Calculated properties

OFR2 run on FeHf2In (space group P4/mmm) finished: reflectivity at 589 nm = 53.51 %, n(589 nm) = 4.261, absorption index k at 589 nm = 2.997, n(193 nm) = 1.175, absorption index k at 193 nm = 2.501
r2SCAN meta-GGA run on AsC2Hf4Sn (space group P-6m2) finished: reflectivity at 589 nm = 49.38 %, n(589 nm) = 3.021, absorption index k at 589 nm = 2.776, n(193 nm) = 1.897, absorption index k at 193 nm = 2.031
r2SCAN meta-GGA run on Sr3TiFe2O9 (space group P4/mmm), +0.8% uniaxial strain along [110] finished: reflectivity at 589 nm = 34.54 %, n(589 nm) = 2.772, absorption index k at 589 nm = 1.646, n(193 nm) = 1.391, absorption index k at 193 nm = 0.792
DFT (PBEsol) run on S4Se4Sn3W (space group R3m) finished: reflectivity at 589 nm = 35.54 %, n(589 nm) = 2.602, absorption index k at 589 nm = 1.781, n(193 nm) = 1.831, absorption index k at 193 nm = 2.470